{"compound": "Ba8NiCu2", "space_group": "C2/m", "method": "r2SCAN+rVV10", "total magnetic moment per atom [Bohr magnetons per atom]": 0.04}